First-principles data

LDA run on tetragonal Ni2Pt2Pd3Mn3 in P4mm (remark: doubtful: it includes the strain energy of another functional's geometry) finished: formation energy = 0.07 eV per atom
r2SCAN run on tetragonal Cd2Au2La in I4/mmm finished: formation energy = -0.61 eV per atom
LDA run on hexagonal Cu3V in P6_3/mmc finished: formation energy = 0.21 eV per atom
PBEsol+D3(BJ) run on orthorhombic ordered ZnS0.5Se0.5 in Pmn2_1 (remark: doubtful: it includes the strain energy of another functional's geometry) finished: formation energy = -0.72 eV per atom
PBEsol run on tetragonal GaPt6Nb in P4/mmm finished: formation energy = -0.59 eV per atom
rSCAN run on monoclinic C6H8I2N2Ni in P2/c (remark: doubtful: it includes the strain energy of another functional's geometry) finished: formation energy = -0.21 eV per atom
r2SCAN run on tetragonal SnHfSr3O7 in I4mm finished: formation energy = -3.11 eV per atom
MACE-MPA-0 (machine-learned potential) run on monoclinic NbV2CrN4 in C2/m finished: formation energy = -0.85 eV per atom
PBEsol run on Cu2SiSe3 in Cc finished: formation energy = -0.28 eV per atom
HSE06 run on BiNbO4 in C2/c finished: formation energy = -2.18 eV per atom
LDA run on hexagonal Zn2BaSi in P6_3/mmc (remark: doubtful: it includes the strain energy of another functional's geometry) finished: formation energy = -0.18 eV per atom
HSE06 run on trigonal caesium hexafluoroiridate(IV) in P-3m1 finished: formation energy = -2.34 eV per atom
r2SCAN run on triclinic potassium biselenite in P-1 finished: formation energy = -1.31 eV per atom; vs expt.: KHSeO3 (phase not stated): formation enthalpy = -773.49 kJ/mol (polycrystal, 298.15 K, solution calorimetry)
rev-vdW-DF2 run on ZrMo3S7Te in P3m1 finished: formation energy = -0.98 eV per atom
MS0 run on Zr3PO in R-3 finished: formation energy = -1.56 eV per atom
WC run on Na2Li2SeTe in P4mm (remark: doubtful: it includes the strain energy of another functional's geometry) finished: formation energy = -1.07 eV per atom
SevenNet-l3i5 (machine-learned potential) run on tetragonal Pd5MnAl4 in P4/mmm (remark: not the ground state; doubtful: it relaxed to a cell whose proportions differ from the given one's by over 8%) finished: formation energy = -0.77 eV per atom
LDA run on tetragonal HfRb4Te4 in I-42m (remark: doubtful: it includes the strain energy of another functional's geometry) finished: formation energy = -0.86 eV per atom
rVV10 run on CSe2 in Pa-3 finished: formation energy = 0.67 eV per atom
PBEsol run on rhombohedral Co3NiGe3Si in R3 finished: formation energy = -0.37 eV per atom
mBEEF run on tetragonal ZnNi2Ti3 in P4/mmm (remark: doubtful: it includes the strain energy of another functional's geometry) finished: formation energy = -0.31 eV per atom
r2SCAN+rVV10 run on HfZrOsCo in F-43m finished: formation energy = -0.55 eV per atom
PBEsol run on tetragonal Ni9Mn2Sb in P4/mmm finished: formation energy = -0.10 eV per atom
rVV10 run on triclinic C4H8N2O2Se in P-1 finished: formation energy = -0.16 eV per atom
HSE06 run on Al2B3N3P2 in R3m (remark: doubtful: it includes the strain energy of another functional's geometry) finished: formation energy = -0.41 eV per atom
r2SCAN run on monoclinic ZrTaC2 in C2/m finished: formation energy = -0.92 eV per atom
PBEsol run on GaInCr2O8 in P-3m1 finished: formation energy = -1.70 eV per atom
optB88-vdW run on orthorhombic NbTi3N2 in Imma (remark: doubtful: it includes the strain energy of another functional's geometry) finished: formation energy = -1.34 eV per atom
MACE-MPA-0 (machine-learned potential) run on rhombohedral Ni6Mn in R-3m finished: formation energy = 0.01 eV per atom
PET-OMat-S (machine-learned potential) run on cubic ordered Sn0.375Ge0.625 in P-43m finished: formation energy = 0.04 eV per atom
vdW-DF2 run on trigonal InSb4Te7 in P-3m1 (remark: doubtful: it includes the strain energy of another functional's geometry) finished: formation energy = 0.00 eV per atom
r2SCAN run on orthorhombic divanadium phosphide in Pnma finished: formation energy = -0.86 eV per atom